α-germanium telluride, applied [112̄0]–[11̄00] shear of +1.8% by r2SCAN → energy difference ΔE with respect to the unstrained lattice 1.029 meV per atom, shear stress 0.642 GPa
Ba₂TlTaO₆ [Fm3̄m, #225], with the lattice vectors of Ra₂TlTaO₆ by PBEsol → calculated smallest direct gap 2.419 eV
Li3N [Pm-3m], +1% uniaxial strain along [001] by BEEF-vdW → energy difference ΔE with respect to the unstrained lattice 0.374 meV per atom, stress along the uniaxial loading direction (positive for tension) 1.127 GPa
LaSc₂In₃Te₆ [Cm, #8] by PBEsol → Voigt–Reuss–Hill shear modulus 16.73 GPa, Hill Young's modulus EH 42.86 GPa, maximum zone-centre phonon frequency ω_max of the modelled cell 215.9 cm⁻¹, enthalpy of mixing ΔH_mix from the R3m end members ScInTe₂ and LaInTe₂ 11.80 meV per atom, ν_VRH 0.281, polycrystalline longitudinal elastic wave velocity vl 3.051 km/s
LaCuAs [P6₃/mmc, #194] by HISS → bulk modulus B 92 GPa
CGe₂Si₅ [I4̄2m, #121], applied [110]–[001] shear of +1.5% by PET-OMat-S+D3(BJ) (machine-learned potential) → energy difference ΔE with respect to the unstrained lattice 1.057 meV per atom, shear stress 1.269 GPa
Rh₄SbAs₃Se₄ [R3, #146] by optB86b-vdW → hole effective mass mh* harmonically averaged over directions 0.341 m_0
TaNbGe3As [Cm] by SOGGA → mean atomic volume 17.1 Å³/atom